[HSEsol+SOC] LaGeI in P-3m1, 2D slab, 1L nanosheet (remark: doubtful): work function φ = 4.21 eV